Computed values

We ran PBE on Rb2PbSeSO6 [R-3m, no. 166] and found that its effective mass of electrons is 0.48 mₑ.
We ran PBE+D4 on InAlO3 [R3, no. 146] and found that its effective mass of electrons is 0.26 mₑ.
We ran PBE on a 2D sheet of MnI2 (uniaxial Δa/a0 = +1%, with a the shortest lattice vector) (remark: doubtful) and found that its effective mass of electrons is 0.97 mₑ.
When Sr2HfPbO6 [Amm2, no. 38] (same cell size and shape as Sr2HfTiO6) is calculated with PBE, the effective mass of electrons is 0.29 mₑ.